Calculated properties

When RbMgAsCl6 in P312 is calculated with DFT-r2SCAN, the static relative permittivity is 11.3.
We ran DFT-r2SCAN on Mg2Cd3Se2Te3 in Imm2 and found that its static relative permittivity is 9.0.
When BaMgBiF in P4/nmm (-2% biaxial strain in the (001) plane) is calculated with DFT-PBEsol (remark: doubtful), the static relative permittivity is 16.2.
We ran DFT-r2SCAN on BaMgZnSe3 in Cmcm and found that its static relative permittivity is 14.5.
We ran DFT-PBEsol on Tl3TaTe4 in I-43m (remark: doubtful) and found that its static relative permittivity is 23.2.
We ran DFT-PBEsol on YAgS2 in P3m1 and found that its static relative permittivity is 14.3.
When Lu4SiGe3O14 in R-3m is calculated with DFT-r2SCAN, the static relative permittivity is 18.8.
We ran DFT-PBEsol on InSeO3F in P2_1/m and found that its static relative permittivity is 8.7.